* Cu interstitial in a-Sc₂O₃, charge 0, mean over cells' lowest sites: DD-PBE0 on r2SCAN geometries (remark: not checked against measurements; a learned potential made the glass; charge or spin leaves the guest in some cells) solution energy relative to a free Cu atom -0.59 eV
* an extra Ga atom in hydrogenated amorphous silicon carbide (SiC:H) with 42% H, charge 0, mean over cells' lowest sites: HSE06 on r2SCAN geometries (remark: not checked against measurements; the glass is a bond-switching model) solution energy relative to a free Ga atom -0.69 eV
* Mo interstitial in a-TiB₂, relaxed from the largest voids, mean over sites: RPBE on r2SCAN geometries (remark: not checked against measurements; a learned potential made the glass; the glass settled further at some sites) E_sol (ref. bulk Mo) -0.67 eV
* HfSiO₄ in the amorphous state, one triplet O2 molecule, at one cell's lowest site, centred 2.68 Å from the nearest atom of the undisturbed glass, closest contact O to O 2.68 Å: PBE0-D3(BJ) on r2SCAN+rVV10 geometries (remark: not checked against measurements; a learned potential made the glass; the search can miss sites where the gas takes an electron or reacts) solution energy (relative to the free gas, negative if bound) 0.00 eV